α-quartz GeO2 (P3121), N on O's site next to Y on Ge's site, in its lowest form at each charge by hybrid DFT (HSE06) (remark: the supercell may bias an open shell's anisotropy; not checked against measurements) → P_min (q = 0), lowest principal value of the elastic dipole tensor P_ij (P > 0 for expansion) -0.6 eV, intermediate eigenvalue of the elastic dipole tensor in charge state 0 (positive for lattice expansion) 4.7 eV, largest principal value of the elastic dipole tensor in charge state 0 (positive for lattice expansion) 12.5 eV
N₂H₄* + F* → NH₂NH* + HF* over Ir(111) at an F precoverage of 7.8 per nm², surface cell area 1.03 nm² by r2SCAN+rVV10//rev-vdW-DF2 (remark: the same calculation in rev-vdW-DF2 missed its lab check on clean surfaces' barriers; a lower minimum lies just before the saddle) → transition-state energy relative to the separately adsorbed reactants 0.69 eV
the reaction Si3H8* → SiH3SiH2SiH2* + H* on Si-terminated CoSi2(111) precovered with 0.7 iPr-dad per nm², 1.49 nm² cell, iPr-dad: 1,4-diisopropyl-1,4-diazabutadiene by rev-vdW-DF2 → breaking Si-H bond distance at the TS 1.62 Å, magnitude of the TS imaginary frequency with the slab atoms held fixed 217 cm^-1, net charge on the adsorbate at the saddle point (Bader partitioning) -0.12 e, zero-point energy correction to the forward activation energy -0.09 eV
Lu₂Ni₂In (#65), orientation-averaged, single crystal, fully diffuse surfaces, a < b by r2SCAN + a Boltzmann size-effect model (remark: not checked against measurements; its bulk resistivity comes from a calculation that missed its lab check) → resistivity of a 5 nm wide square wire at 295 K 55.5 μΩ·cm, resistivity of a 10 nm wide square wire at 295 K 36.8 μΩ·cm, resistivity of a 20 nm wide square wire at 295 K 27.4 μΩ·cm, resistivity of a 50 nm wide square wire at 295 K 22.0 μΩ·cm
a-Al₂O₃/a-InGaZn₄O₇ stack, N on O's site with added H (charge +5; spin moment 1 μB; 6.7 Å into the amorphous InGaZn4O7 from the interface; nearest its centre are H at 1.0 Å, N at 1.0 Å and O at 1.6 Å) in a stack by PBEsol on HSE06 geometries (remark: atoms' shifts narrowly missed their lab check; one small model of the interface; includes a wider rearrangement of the stack; an unsure alignment; atoms move off their sites) → initial-state O 1s XPS shift produced by the defect at a single atomic site 3.7 Å from its center 0.66 eV, initial-state In 3d XPS shift produced by the defect at a single atomic site 3.7 Å from its center 0.49 eV, initial-state O 1s XPS shift produced by the defect at a single atomic site 3.9 Å from its center 0.70 eV, initial-state O 1s XPS shift produced by the defect at a single atomic site 4.0 Å from its center 0.73 eV, initial-state O 1s XPS shift produced by the defect at a single atomic site 4.2 Å from its center 0.76 eV
reaction Ni(Me-amd)2(g) + Al(CH3)3(g) → NiAl(s) + CH3NC(CH3)NCH2(g) + CH3CHNCH3(g) + 3/2 C2H4(g) + HCN(g) + 5/2 H2(g), Me-amd: N,N'-dimethylacetamidinate by r2SCAN+rVV10//rev-vdW-DF2 (remark: this method missed its lab check, putting depositions too far uphill) → reaction energy (electronic) 3.12 eV, ΔG_rxn (200 °C, each gas at 1 bar) -0.55 eV, ΔG_rxn (300 °C, each gas at 1 bar) -1.19 eV, ΔG_rxn (400 °C, each gas at 1 bar) -1.82 eV
a-InGaO (In:Ga = 1:1), In atom (bonded to 6 O; 3.44 Å from the defect) at an O vacancy holding one H (charge +1; as H on metal; the missing O was bonded to 2 In and 2 Ga; nearest metals Ga at 1.6 Å, In at 2.2 Å, In at 2.3 Å, Ga at 2.6 Å and Ga at 3.6 Å) by DFT (r2SCAN) (remark: not checked against measurements; a learned potential made the glass; without the cell's charged background, about 0.2 eV higher per unit of positive charge; with the core hole its sign may differ) → In 1s binding energy shift in the initial-state approximation, relative to the In mean in the pristine film 0.27 eV, In 1s binding energy shift without final-state effects, relative to the same atom in the absence of the defect -0.04 eV
C interstitial near the SiO₂/4H-SiC(11-20) interface, within the a-SiO₂ film, 4.6 Å away from interface no. 2, (1 O, 1 Si)-coordinated at net charge +2, (1 O, 2 Si)-coordinated at net charge -2 by hybrid DFT (HSE06) (remark: one site in one model; includes a wider rearrangement of the stack; not converged with the cell's size; this method missed its lab check) → Hubbard U of the defect level, U_eff, with q = 0 as the middle charge state 2.33 eV, Hubbard U of the defect level, U_eff, with q = -1 as the middle charge state 1.02 eV
Al₂O₃ film on the Al₀.₂₅Ga₀.₇₅N(0001) substrate, Al atom (bonded to 3 N at 1.87 to 1.93 Å; 1.9 Å from the defect's centre; 3.5 Å into the Al0.25Ga0.75N from the interface at the Ga face (0001) of Al0.25Ga0.75N) at an N vacancy (charge 0; spin moment 1 μB; 4.0 Å into the Al0.25Ga0.75N from the interface at the Ga face (0001) of Al0.25Ga0.75N) in a stack by PBEsol ΔSCF on HSE06 geometries (remark: atoms' shifts narrowly missed their lab check; one small model of the interface; the glass has partly ordered; includes a move of the unpaired electrons, which photoemission may not show; the frozen core made Al's shifts 12% off in test molecules) → screening contribution to the Al 2p core-level shift, referenced to the average inside the Al₀.₂₅Ga₀.₇₅N without the defect -0.57 eV
interstitial O near the interface of HfO2/SiO2 on Si(001), 0.8 Å into the Si from interface 1, the upper (001) face of Si against SiO2, bonded to 2 Si at charge 0, bonded to 2 Si at charge -2 by hybrid DFT (HSE06) (remark: one site in one model; one charge is only metastable; the defect moves or rebonds away from this site; not converged with the cell's size; its depth differs with its charge; this method missed its lab check; includes rebonding) → mass-weighted atomic displacement on charge capture or emission, ΔQ (-1/-2) 22.6 amu^½ Å
oxygen interstitial near the heterointerface of an amorphous Al₂O₃ film on amorphous InGa₃Zn₂O₈, z = 6.9 Å into a-InGa₃Zn₂O₈ (z = 0 at interface 2), nearest bonded atoms 2 O at q = +2, 1 Ga and 2 In at q = -2 by TASK (remark: one site in one model; includes a wider rearrangement of the stack; the defect moves or rebonds away from this site; its depth differs with its charge; the same calculation in HSE06 missed its lab check) → (0/-2) charge transition level above the VBM of amorphous InGa₃Zn₂O₈ 0.40 eV
4H-SiC (#186), complex formed by a Ti substitutional on Si and a Cl substitutional on C, 4H polytype, charge -1, spin 1, on the quasi-cubic site of C and the quasi-cubic site of Si, about Cs symmetry, nucleus: Ti with 4 C at 2.05 to 2.47 Å and 1 Cl at 2.37 Å, part of the defect and with the most spin by DD-PBE0 on HSE06 geometries → net spin within the atom's Voronoi cell 1.216 electrons
bare rutile TiO2(110), reaction Ti(OiPr)2* + iPrOH(g) → Ti(OiPr)3* + H* (on O) at a top Ti atom (originally bonded to 5 O), 1.15 nm² cell by rev-vdW-DF2//r2SCAN+rVV10 (remark: not checked against measurements; a state may be metastable; sensitive to the slab's thickness) → ligand uptake energy (negative = exothermic) -1.27 eV
amorphous In-Zn oxide (In:Zn = 1:2), Zn atom (bonded to 4 O; 2.71 Å from the defect) at an O vacancy holding one H (charge -1; as H on metal; the missing O was bonded to 2 In and 2 Zn; nearest metals Zn at 1.9 Å, In at 2.1 Å, In at 2.3 Å, Zn at 2.7 Å and Zn at 3.2 Å) by DFT (r2SCAN) (remark: not checked against measurements; a learned potential made the glass; it may ionize in a larger cell; metals trap two of the electrons, and in HSE06 such forms are almost never as stable as charge +1; without the cell's charged background, about 0.2 eV higher per unit of positive charge; with the core hole its sign may differ) → Zn 1s binding energy shift in the initial-state approximation, relative to the Zn mean in the pristine film 0.06 eV, Zn 1s binding energy shift without final-state effects, relative to the same atom in the absence of the defect 0.15 eV
InAs (#216), shear plane (001), shear direction [110], remaining stresses zero by DFT (r2SCAN) → energy increase ΔE relative to the unsheared crystal at 21% shear strain 140.1 meV per atom, energy increase ΔE relative to the unsheared crystal at 24.5% shear strain 184.9 meV per atom, energy increase ΔE relative to the unsheared crystal at 28% shear strain 233.3 meV per atom, energy increase ΔE relative to the unsheared crystal at 31.5% shear strain 283.3 meV per atom, energy increase ΔE relative to the unsheared crystal at 35% shear strain 333.2 meV per atom, energy increase ΔE relative to the unsheared crystal at 38.5% shear strain 393.9 meV per atom
monoclinic ZrO2 (P21/c), Co on Zr's site, charge -1, spin 2, about C1 symmetry, nucleus: O with 1 Co at 2.11 Å and 3 Zr at 2.15 to 2.27 Å, 2.11 Å from the atom with the most spin by PBEsol on HSE06 geometries → isotropic hyperfine interaction with the oxygen-17 nucleus -10.6 MHz, axial component of the ¹⁷O hyperfine tensor, (A∥ − A_iso)/2 -3.89 MHz, electric quadrupole interaction constant eQV_zz/h of O-17 -1.61 MHz, net spin within the atom's Voronoi cell 0.120 electrons
MgO, complex formed by a vacancy on the Mg sublattice and a B substitutional on Mg, charge -1, Cs symmetry, local vibrational mode: the 3rd highest of 4, mainly a stretch of O-B by HSE06 at r2SCAN's lattice (remark: its lab check passed, but had no case like this) → harmonic frequency 850 cm^-1
Ge, complex formed by a substitutional In impurity and a substitutional In impurity, spin magnetic moments of 1 and 0 μB in charge states -1 and -2, respectively by DFT (r2SCAN) (remark: the pair isn't bound at some charges; one charge would lose its carrier to a band; such values missed their lab check) → Franck–Condon relaxation energy in charge state -1 after a vertical transition from charge state -2 0.11 eV, Huang–Rhys factor for lattice relaxation after the charge-state change -2 → -1, evaluated in charge state -1 7.4, effective phonon frequency ħΩ for charge state -1 in the -1/-2 configuration coordinate diagram 14 meV, Franck–Condon relaxation energy in charge state -2 after a vertical transition from charge state -1 0.12 eV, Huang–Rhys factor for lattice relaxation after the charge-state change -1 → -2, evaluated in charge state -2 7.8, effective phonon frequency ħΩ for charge state -2 in the -1/-2 configuration coordinate diagram 16 meV
ZnO, complex formed by a Na substitutional on Zn and a N substitutional on O, charge +4, C1 symmetry, local vibrational mode: the 2nd highest of 5 found about its light atoms, mainly a stretch of O-N by PBEsol at r2SCAN's lattice (remark: its lab check passed, but had no case like this; further local modes may be missing) → harmonic frequency 1266 cm^-1
cleavage of AlHBr₂* into AlBr₂* + H* on a D0₂₃ ZrAl₃(110) slab terminated by Al by optB88-vdW//rev-vdW-DF2 (remark: this method puts whole depositions too far uphill) → reaction energy relative to isolated adsorbed species, without coadsorbate interactions 0.17 eV
bare Pd(111) substrate, ordered monolayer of the carboxylic acid C5H10O2 (R-COOH → RCOO* + ½ H2, R = butyl) by BEEF-vdW on rev-vdW-DF2 geometries (remark: not checked against measurements; r2SCAN+rVV10's magnetism here may be an artefact; a small difference, which magnifies errors) → grafting energy per additional molecule between grafting densities of 3.81 and 4.36 nm⁻² (negative = favourable) -0.7 eV, grafting energy per additional molecule between grafting densities of 4.36 and 5.09 nm⁻² (negative = favourable) 0.2 eV
gas-phase proton-transfer reaction TaHBr₄ + H₂ → TaH₂Br₃ + HBr by transition-state theory with Eckart tunneling on ωB97M-V//ωB97X-D3(BJ) (remark: this method missed its lab check on rates) → common logarithm of the limiting high-pressure reaction probability per collision at 100 °C -20.6, common logarithm of the limiting high-pressure reaction probability per collision at 200 °C -16.9, common logarithm of the limiting high-pressure reaction probability per collision at 300 °C -14.4, common logarithm of the limiting high-pressure reaction probability per collision at 400 °C -12.7
silicon dangling bond back-bonded to three N atoms with an Cl atom added, near the interface of Si₃N₄ on the polar faces of Al₀.₂₅Ga₀.₇₅N, 5.1 Å from the N-face Al₀.₂₅Ga₀.₇₅N (000-1) interface (interface 2) into the amorphous Si₃N₄ by hybrid DFT (HSE06) (remark: one site in one model; the site was built around H, so may be tight; a lower structure may be missing; not checked against measurements) → binding energy E_b referenced to an isolated Cl atom, positive for a bound state, with the defect charge unchanged at 0 3.60 eV, binding energy with respect to free atomic chlorine (positive if favorable) for a Fermi level at the Al₀.₂₅Ga₀.₇₅N valence band edge 1.76 eV, Cl binding energy relative to the gas-phase atom (positive when bound, E_F midway between the VBM and CBM of Al₀.₂₅Ga₀.₇₅N) 3.60 eV, binding energy relative to an isolated Cl atom with the Fermi level at the conduction band minimum of Al₀.₂₅Ga₀.₇₅N (positive = bound) 3.05 eV
BH₃* → BH₂* + H* on Mo(110) precovered with 10.7 O/nm², surface cell area 1.12 nm² by harmonic transition-state theory on r2SCAN+rVV10//rev-vdW-DF2 (remark: the same calculation in rev-vdW-DF2 missed its lab check on clean surfaces' barriers; the layer rearranges into a higher form than its reference, and a lower one may exist; the layer has a lower arrangement that the search missed) → log10 of the rate constant of the forward reaction in s⁻¹ at 200 °C 11.9, log10 of the rate constant of the forward reaction in s⁻¹ at 300 °C 12.1, log10 of the rate constant of the forward reaction in s⁻¹ at 400 °C 12.3